| Crystal | System | Theory | Remark | Solute-to-nearest-Si distance for the Mn solute [angstrom] | Solute-to-nearest-Co distance for the Mn solute [angstrom] | Bader charge of solute Mn [e] | Atomic magnetic moment of the Mn solute, Hirshfeld partitioning [μB] | Site volume of the Mn solute from Voronoi tessellation [Å^3] |
|---|---|---|---|---|---|---|---|---|
| Mn substituting for Co at the coincidence interface of Si-terminated CoSi2(111) with Si-terminated 3C-SiC(111) | most stable site, one solute atom per 1.10 nm², matched at 9:13 surface cells, rotated by 13.9°, SiC strained by 1.5% and 1.5% | DFT (r2SCAN) | an idealized interface, with no sites tried inside the SiC | 2.37 | 3.18 | 0.21 | 2.47 | 13.9 |